K3NbS4 (space group I-43m), in the Tl3NbS4 lattice
functional: r2SCAN
remark: without LO-TO splitting
highest Γ-point phonon frequency: 415 cm⁻¹

PdMgF6 (space group R-3)
functional: mBJ
calculated band gap E_g: 3.7 eV

HfZrSi (space group Ima2)
functional: SCAN
remark: doubtful: it includes the strain energy of another functional's geometry
mixing enthalpy with respect to I4/mcm Hf2Si and I4/mcm Zr2Si: 4.140 meV/atom

Hf3Ru2Cu (space group P4/mmm)
functional: PBEsol+DMFT
largest screened d-shell local moment in the paramagnetic phase: 0.051 μB
largest instantaneous d-shell magnetic moment: 1.460 μB
quasiparticle mass renormalization: 1.023

Be2CuInTe4 (space group I-42m)
functional: PET-OMat-S (machine-learned potential)
B_0: 49 GPa

Zr5W (space group C2/m)
functional: OFR2
DOS within ~0.2 eV of E_F: 1.315 states/eV per atom

TaMo2S5Se (space group P3m1)
functional: HSE06+D3(BJ)
mean atomic volume: 17 Å^3/atom

Zr4PtCu (space group P4/mmm)
functional: r2SCAN+rVV10
DOS within ~0.4 eV of E_F: 0.645 states/eV per atom

K2CaMgAs2 (space group P-4m2)
functional: PBEsol
single-crystal elastic constant C33: 43.17 GPa
single-crystal elastic constant C44: 10.64 GPa
polycrystalline Poisson's ratio ν (Hill average): 0.256
longitudinal sound velocity v_l (polycrystalline): 4.126 km s⁻¹
polycrystalline transverse sound velocity: 2.363 km s⁻¹
Debye temperature from elastic constants: 253.9 K

AgAsSnS4 (space group Imma)
functional: r2SCAN
mean atomic volume: 22 Å^3/atom

AuVS2 (space group R-3m)
functional: SevenNet-l3i5 (machine-learned potential)
E_f: -0.6 eV/atom

Nb3W2Mo2 (space group R-3m)
functional: PET-OMAD-S (machine-learned potential)
mean atomic volume: 16 Å^3/atom

HfZr3Se6Te2 (space group P3m1)
functional: rVV10
lowest Γ-point phonon frequency excluding acoustic modes (imaginary reported as negative): 15.95 cm⁻¹

In4PAs3 (space group I-42m)
functional: r2SCAN
remark: without LO-TO splitting
highest Γ-point phonon frequency: 304 cm⁻¹

Pt5Ge (space group C2/m)
functional: r2SCAN
mean atomic volume: 15 Å^3/atom

Ti2V3Fe (space group R-3m)
functional: HSE06
lowest Γ-point phonon frequency excluding acoustic modes (imaginary reported as negative): 157.0 cm⁻¹

AgCoSeS (space group Cm)
functional: MVS
hole effective mass (harmonic mean over directions): 1.658 mₑ

MoSe3 (space group P21/c)
functional: HSE06
mean atomic volume: 22 Å^3/atom

ScZrAg4Ga2 (space group P-6m2), in the ScZrPd4Ga2 lattice
functional: LDA
DOS within ~0.2 eV of E_F: 0.461 states/eV per atom

Sc2TiInO (space group P4/mmm)
functional: LDA
DOS within ~0.2 eV of E_F: 0.840 states/eV per atom
maximum site-projected spin moment: 0.000 μB

ScZrBi (space group P4/nmm)
functional: HSEsol
mean atomic volume: 24 Å^3/atom

Pd5Sn7 (space group I4mm)
functional: r2SCAN
lattice parameter a: 8.745 angstrom
lattice constant c: 6.615 angstrom
density: 8.948 g/cm3
avg. NN distance r_NN: 2.693 angstrom
distance from palladium to the closest atom in its first coordination shell: 2.571 angstrom
d_max from Pd to its first coordination shell: 3.134 angstrom

SrBi2HfO6 (space group R3), pressurized to 4 GPa
functional: HSE06
calculated direct band gap: 4.199 eV

Co9AlGa2 (space group Immm)
functional: r2SCAN
mixing enthalpy with respect to Fm-3m Co3Al and Fm-3m Co3Ga: -1.349 meV/atom
polycrystalline Poisson's ratio ν (Hill average): 0.296
longitudinal sound velocity v_l (polycrystalline): 5.937 km s⁻¹
polycrystalline transverse sound velocity: 3.194 km s⁻¹
Debye temperature from elastic constants: 471.7 K